DFT results

Within r²SCAN, tetragonal BaCaMg (I4mm) is found to have a NN Ca–Mg separation of 3.44 Å and a NN Ba–Mg separation of 3.78 Å.
Within r²SCAN, monoclinic Y6BiP3S2 (C2/m) is found to have a plasma energy of 3.86 eV, a √⟨v_F²⟩ of 7.02 ×10⁵ m/s, a resistivity–mean free path product (ρλ) of 23.7 ×10⁻¹⁶ Ω m², a plasma frequency along the direction where it is lowest of 3.57 eV, a highest plasma frequency ωp in any direction of 4.05 eV and a ρ0λ along the best axis of 21.3 ×10⁻¹⁶ Ω m².
FeCoIr4 (Cmc21) was studied in r²SCAN, where its plasma energy equals 2.46 eV, its √⟨v_F²⟩ equals 1.94 ×10⁵ m/s, its resistivity–mean free path product (ρλ) equals 17.7 ×10⁻¹⁶ Ω m², its plasma frequency along the direction where it is lowest equals 2.02 eV, its highest plasma frequency ωp in any direction equals 2.91 eV and its ρ0λ along the best axis equals 13.3 ×10⁻¹⁶ Ω m².
Within r²SCAN+U, orthorhombic CaCoTe2O8 (Cmmm) is found to have a principal component of the electric field gradient at the calcium site of 3.01 ×10²¹ V/m², an EFG asymmetry parameter η at the Ca site of 0.08, a magnitude of the Ca quadrupole coupling constant of 2.97 MHz, a Ca NQR frequency ν_NQR (highest line) of 0.637 MHz, a principal component of the electric field gradient at the cobalt site of 13.1 ×10²¹ V/m² and an EFG asymmetry parameter η at the Co site of 0.79.
Within r²SCAN+rVV10, monoclinic LiSH·H2O (C2/m) is found to have a shear modulus of 9.0 GPa, an E-modulus of 23.9 GPa, a Poisson's coefficient ν of 0.33, a calculated density of 1.41 g/cm³, a bulk modulus of elasticity of 21.8 GPa and an elastic anisotropy index Aᵁ of 4.0.
Within r²SCAN+SOC, triclinic RbRhH4 (P-1) is found to have a spin-orbit-induced spin splitting in the valence band of 0.00 meV, a spin-splitting coefficient αVB of 0.00 eV Å, a conduction-band spin splitting of 0.00 meV and a spin-splitting parameter α of the conduction band of 0.00 eV Å.
monoclinic Bi3AlSb2O11 (Pc) was studied in r²SCAN, where its cell volume per atom equals 12.5 Å3/atom.
Within r²SCAN+U, triclinic CsCoRuF6 (P-1) is found to have an asymptotic Curie temperature of -34 K.
Within r²SCAN, trigonal Sc9Ga3O2 (P-3m1) is found to have an avg. Bader vol. (Sc) of 13.3 Å3, an avg. Bader vol. (Ga) of 33.9 Å3 and an avg. Bader vol. (O) of 11.9 Å3.
Within r²SCAN, ZnPt2RhO6 (Cmmm) is found to have a ρλ along the worst axis of 109 ×10⁻¹⁶ Ω m² and a transport spin polarization Pt of 11 %.
Within r²SCAN, rhombohedral PdPt3In4 (R3) is found to have a hyperbolic window width of 0.00 eV and an average interband ε₂ between 800 and 2500 nm of 38.
Within r²SCAN, cubic GdPt2 (Fd-3m) is found to have an imaginary dielectric function ε2 (interband only) at 0.5 eV of 46, an imaginary dielectric function ε2 (interband only) at 0.75 eV of 62, an imaginary dielectric function ε2 (interband only) at 1 eV of 34, an imaginary dielectric function ε2 (interband only) at 1.25 eV of 26, an imaginary dielectric function ε2 (interband only) at 1.5 eV of 24 and an imaginary dielectric function ε2 (interband only) at 2 eV of 32.
orthorhombic YPtZn4 (Cmcm) was studied in r²SCAN, where its DOS at EF with SOC equals 0.44 per eV per atom and its spin-orbit-corrected cohesive energy E_coh equals 3.00 eV per atom.
monoclinic NaNi2(SeO4)2(OH)·H2O (Cm) was studied in r²SCAN+U, where its Ni 3d orbital occupancy per atom equals 8.2, its occupied Ni 3d band center relative to the valence band maximum equals -2.30 eV, its H 1s orbital occupancy per atom equals 0.3, its occupied H 1s band center relative to the valence band maximum equals -7.04 eV, its Se 4p orbital occupancy per atom equals 1.4 and its occupied Se 4p band center relative to the valence band maximum equals -5.96 eV.
tetragonal SrRh2Si2 (I4/mmm) was studied in r²SCAN, where its bare intraband plasma frequency ħω_p equals 4.26 eV, its lowest bare plasma energy over all polarisations equals 3.79 eV, its lowest plasmon frequency equals 14.90 eV, its solar absorptance of an opaque sample equals 48 %, its light transmittance τv of a 10 nm layer equals 35 % and its hyperbolic window width equals 0.00 eV.
cubic Y3Ni2Al6 (Im-3m) was studied in r²SCAN, where its ε1 at 633 nm equals -2.0 and its imaginary part of the dielectric constant at a wavelength of 633 nm equals 22.
monoclinic YOs3O9 (P2_1/m) was studied in r²SCAN, where its average electron effective mass equals 1.20 m0.
Within r²SCAN, monoclinic Y4Ir2In5 (P2/m) is found to have a reflectivity (450 nm) of 46 %, a reflectivity (550 nm) of 57 %, a reflectivity (633 nm) of 63 % and a reflectivity (650 nm) of 63 %.
rhombohedral CaZrBi2 (R-3m) was studied in r²SCAN+rVV10, where its reflectivity (450 nm) equals 40 %, its reflectivity (550 nm) equals 34 %, its reflectivity (633 nm) equals 33 % and its reflectivity (650 nm) equals 33 %.
Ti6IrZn5 (Cmmm) was studied in r²SCAN, where its imaginary dielectric function ε2 (interband only) at 3 eV equals 12 and its imaginary dielectric function ε2 (interband only) at 5 eV equals 7.5.
monoclinic Cs4Bi2S5 (Cm) was studied in r²SCAN+rVV10, where its cell volume per atom equals 38.6 Å3/atom.
monoclinic Ba8SrAu4 (C2/m) was studied in r²SCAN (remark: metallic, and in good metals electrons carry most of the heat), where its bulk modulus divided by modulus of rigidity equals 2.18, its longitudinal sound velocity vL equals 2.13 km s⁻¹, its transverse wave speed cT equals 1.13 km s⁻¹, its average sound velocity equals 1.27 km s⁻¹, its Debye temperature equals 102 K and its lower limit of lattice thermal conductivity equals 0.18 W/mK.
trigonal Hg2MnTe3 (P3m1) was studied in r²SCAN+rVV10, where its NN Mn–Te separation equals 2.72 Å and its NN Hg–Te separation equals 2.81 Å.
Within r²SCAN, trigonal ordered Cs0.5Rb0.5AuHg (P-3m1) is found to have a hyperbolic window width of 0.03 eV and an average interband ε₂ between 800 and 2500 nm of 2.3.